Calculated properties

CMn2 [#164] | AM05 | mean atomic volume: 9.5 Å3/atom
C2H9N4O4As [Cc], at 1.5 GPa | r2SCAN+D3(BJ) | mean atomic volume: 8.4 Å3/atom